According to r2SCAN, Sc_Zr (site 4 of 4) in trigonal Zr5Te6 in P-3m1, #164 (1 in 15) has a substitution energy of -0.7 eV. At the HSE06 level, the (100) surface of HfPtNiZn in I-4m2 (5.9 Å film) shows an average DOS within approximately ±0.2 eV of the Fermi level of 0.533 states/eV per atom. At the r2SCAN+SOC level, the (010) surface of orthorhombic Pt6Ge3Si in Amm2, #38 (3.5 Å film) shows an E_vac − E_VBM of 5.1 eV. At the r2SCAN level, rhombohedral BiAs3 in R-3m, #166 (remark: doubtful: it relaxed to a cell whose proportions differ from the given one's by over 8%) shows an average DOS within approximately ±0.4 eV of the Fermi level of 0.171 states/eV per atom. According to HSE06, Ti_Ba in scheelite-type BaWO4 (1 in 4) has a computed largest spacing between adjacent energy levels near the Fermi level of 3.410 eV, a computed occupied-unoccupied gap of 0.709 eV, a total spin magnetic moment of the cell of 2 μ_B and a largest atomic spin magnetic moment of 1.191 μ_B. At the r2SCAN+rVV10 level, V_Fe^{0} in monoclinic Na3FeF6 in P21/c, #14 (40-atom cell) shows a total spin magnetic moment of the cell of 12 μ_B and a largest atomic spin magnetic moment of 3.305 μ_B. According to GAM, Ru substituting for Ir in Ir2CoGa4 in R-3m (1 in 8) has an average DOS within approximately ±0.4 eV of the Fermi level of 0.597 states/eV per atom. At the MACE-MPA-0 (machine-learned potential) level, tetragonal TiNiGe2 in P4/nmm, #129 shows a formation energy from the elements of -0.4 eV/atom. At the HSE06 level, the (11-20) surface of rhombohedral Ru6Pt in R-3m, #166 (5.4 Å film) (remark: doubtful: it includes the strain energy of another functional's geometry) shows a γ_surf of 2.9 J m⁻². According to r2SCAN+rVV10, V_Ga^{0} in rhombohedral La2Ir3Ga in R-3m, #166 (24-atom cell, from the pure elements) has a formation energy E_f of 2.8 eV. According to PET-OMat-S (machine-learned potential), V_Nb^{0} (next to 12 Co and 4 Nb) in trigonal TaNb3Co8 in P3m1, #156 (36-atom cell, from the pure elements) has a formation energy E_f of 2.0 eV. At the LDA+U level, a (10-10) surface slab of WTi2O6 (about 13 Å thick (on the ordered crystal's own axes)) shows an average DOS within approximately ±0.2 eV of the Fermi level of 0.549 states/eV per atom and a largest atomic spin magnetic moment of 0.002 μ_B. At the PBEsol level, the (100) surface of Fe3PtNi3 in I4mm (5.1 Å film) (remark: doubtful: the cells may differ in a second way, such as a distortion that only some of them made, so their differences needn't come from the stated change) shows an average DOS within approximately ±0.2 eV of the Fermi level of 1.109 states/eV per atom and a near-EF spin polarization of -60.91 %. At the HSE06 level, the (11-20) surface of rhombohedral Al2B2P3Sb in R3m, #160 (9.1 Å film) shows a computed band gap of 1.0 eV. According to PBEsol, the (010) surface of orthorhombic HfTi3Si4 in Pmc21, #26 (10.1 Å film) has a work function Φ of 4.0 eV. According to PET-OMAD-S (machine-learned potential), tetragonal SrLa2Ag in P4mm, #99 (remark: doubtful: it relaxed to a cell whose proportions differ from the given one's by over 8%) has a C11 of 43.06 GPa, a C12 of 22.99 GPa, a C13 of 20.65 GPa, a C33 of 24.83 GPa and a C44 of -2.79 GPa. At the r2SCAN level, Ga_Mn in orthorhombic Ca2MnSe3 in Cmcm, #63 (1 in 6) shows a total spin magnetic moment of the cell of 24 μ_B and a largest atomic spin magnetic moment of 4.287 μ_B. According to PET-OMat-S (machine-learned potential), trigonal Co7Pd2Ni in P3m1, #156 has a formation energy from the elements of 0.1 eV/atom. At the TASK level, S_Se^{0} (site 1 of 9) in rhombohedral Ta4MoSSe9 in R3m, #160 (45-atom cell) shows an average DOS within approximately ±0.4 eV of the Fermi level of 0.489 states/eV per atom. According to LDA, Ag_Zn^{0} (site 2 of 3) in tetragonal Ba2MgAg3Zn4 in P-4m2, #115 (30-atom cell) has an average DOS within approximately ±0.4 eV of the Fermi level of 0.528 states/eV per atom. According to HSE06, the (010) surface of monoclinic KRuO3 in P21/c, #14 (8.2 Å film) has a γ_surf of 0.4 J m⁻². According to SevenNet-l3i5 (machine-learned potential), N_O (next to 2 Ge and 1 Ti) in orthorhombic TiGeO4 in Pmc21, #26 (1 in 16) has a substitution energy of 4.3 eV. According to r2SCAN+SOC, triclinic Ba9In4N in P-1, #2 has an average DOS within approximately ±0.4 eV of the Fermi level of 0.964 states/eV per atom. At the LDA level, Mg_Zn (9-fold site) in monoclinic Y3Zn4Al7 in C2/m, #12 (1 in 12) (remark: doubtful: it includes the strain energy of another functional's geometry) shows a substitution energy of 1.0 eV.